DFT results

Crystal; Space group; Method; Result
RbCuTe₂; P2₁/c, #14; r²SCAN+rVV10; bulk modulus 26 GPa
Ag₂VO₂(AsO₄); P-1, #2; r²SCAN; "density 5.56 g/cm³; energy above competing phases 1 meV/atom; cohesive energy 4.45 eV/atom"